Calculated properties

WPtNi in I4mm | r2SCAN meta-GGA | energy of formation: -0.12 eV/atom
NbNi2 in Fd-3m | MACE-MPA-0 (machine-learned potential) | energy of formation: -0.18 eV/atom
In2Al2N3As in Pmm2 | r2SCAN meta-GGA | energy of formation: -0.51 eV/atom
NbFe4Pd in F-43m | DFT (PBEsol) | energy of formation: -0.17 eV/atom
CuGeF6 in P-1 | r2SCAN-L (remark: doubtful: it includes the strain energy of another functional's geometry) | energy of formation: -2.17 eV/atom
Au2Ni3AgIn2 in C222 | HSE06 hybrid DFT | energy of formation: -0.03 eV/atom
matlockite-type PbFBr | PET-MAD-S 1.6 (machine-learned potential) | energy of formation: -1.94 eV/atom
Y2Cu2Sn in Cmmm | r2SCAN meta-GGA | energy of formation: -0.52 eV/atom
SrLaCu2P2 in P-3m1 | SOGGA | energy of formation: -0.93 eV/atom
Ti3RhPt2 in P4/mmm | DFT (PBEsol) | energy of formation: -0.86 eV/atom
AlPbP in P3m1 | LAK (remark: doubtful: it includes the strain energy of another functional's geometry) | energy of formation: -0.28 eV/atom
Cs3Au3P2 in R-3m | PET-OMat-S (machine-learned potential) | energy of formation: -0.55 eV/atom
CaSb2S3O in Cm | vdW-DF2 (remark: doubtful: it relaxed to a cell whose proportions differ from the given one's by over 8%) | energy of formation: -1.20 eV/atom
Hf3S4Te2 in C2/m | HSE06+D3(BJ) | energy of formation: -1.54 eV/atom
ordered CaZn2Al1.5Ga0.5 in C222 | optB86b-vdW (remark: doubtful: it includes the strain energy of another functional's geometry) | energy of formation: -0.33 eV/atom
Sn3S5Te in P3m1 | revTPSS (remark: doubtful: it includes the strain energy of another functional's geometry) | energy of formation: -0.37 eV/atom
ordered In0.6Al0.4N in I-4m2 | DFT (PBEsol) | energy of formation: -0.55 eV/atom
KC2O2 in C2/m | AM05 (remark: doubtful: it includes the strain energy of another functional's geometry) | energy of formation: -1.07 eV/atom
SnHgSeTe in P-6m2 | r2SCAN+rVV10 | energy of formation: -0.08 eV/atom
CoAl5 in I4/mcm | r2SCAN meta-GGA | energy of formation: -0.24 eV/atom
TaWSe2Te2 in P-6m2 | optB88-vdW | energy of formation: -0.37 eV/atom
NiCu2Zn in P4/mmm | vdW-DF-C09 | energy of formation: -0.14 eV/atom
Mn3Pb in P63/mmc | HSE06 hybrid DFT | energy of formation: 0.12 eV/atom
tulameenite (FePt2Cu) | RPA@PBEsol (remark: doubtful: it includes the strain energy of another functional's geometry) | energy of formation: -0.28 eV/atom